DFT results

Task: estimate the r²SCAN result for Au2Pt2La5 in Cmce, no. 64.
Answer: avg. Bader vol. (La) 23.5 Å³, avg. Bader vol. (Pt) 30.6 Å³ and avg. Bader vol. (Au) 35.9 Å³

Task: estimate the r2SCAN+rVV10 result for C11H12F2O4 in C2, no. 5.
Answer: avg. Bader vol. (C) 8.3 Å³, avg. Bader vol. (H) 5.2 Å³, avg. Bader vol. (O) 14.8 Å³ and avg. Bader vol. (F) 15.8 Å³

Task: estimate the r²SCAN result for Pt4BaGe12 in Im-3, no. 204.
Answer: avg. Bader vol. (Ba) 23.9 Å³, avg. Bader vol. (Pt) 22.4 Å³ and avg. Bader vol. (Ge) 18.1 Å³

Task: estimate the r²SCAN result for Ce2S3F in Ibam, no. 72.
Answer: avg. Bader vol. (Ce) 18.9 Å³, avg. Bader vol. (S) 28.8 Å³ and avg. Bader vol. (F) 17.6 Å³

Task: estimate the r²SCAN result for BaAg5In7 in Imm2.
Answer: avg. Bader vol. (Ba) 26.8 Å³, avg. Bader vol. (Ag) 20.8 Å³ and avg. Bader vol. (In) 23.6 Å³

Task: estimate the r²SCAN result for SnPt6Rh in P4/mmm, no. 123.
Answer: avg. Bader vol. (Rh) 13.6 Å³, avg. Bader vol. (Pt) 16.4 Å³ and avg. Bader vol. (Sn) 13.3 Å³

Q: What does r²SCAN give for VCoSb in F-43m?
A: The avg. Bader vol. (V) is 11.4 Å³, the avg. Bader vol. (Co) is 14.5 Å³ and the avg. Bader vol. (Sb) is 23.1 Å³.

Q: What does r²SCAN give for α-zinc metaphosphate?
A: The avg. Bader vol. (Zn) is 8.7 Å³, the avg. Bader vol. (P) is 2.8 Å³ and the avg. Bader vol. (O) is 14.5 Å³.

Q: What does r2SCAN+rVV10 give for C2H9N9O in P-1?
A: The avg. Bader vol. (C) is 4.4 Å³, the avg. Bader vol. (H) is 2.8 Å³, the avg. Bader vol. (O) is 15.5 Å³ and the avg. Bader vol. (N) is 13.3 Å³.

Q: What does r²SCAN give for Mg3As2 in P42/nmc?
A: The avg. Bader vol. (Mg) is 7.1 Å³ and the avg. Bader vol. (As) is 48.6 Å³.

Task: estimate the r²SCAN result for Al4Pd4Sr3 in Immm, no. 71.
Answer: avg. Bader vol. (Sr) 18.0 Å³, avg. Bader vol. (Pd) 30.8 Å³ and avg. Bader vol. (Al) 13.6 Å³

Q: What does r2SCAN+rVV10 give for AuSb3 in R-3m, no. 166?
A: The avg. Bader vol. (Au) is 24.0 Å³ and the avg. Bader vol. (Sb) is 26.0 Å³.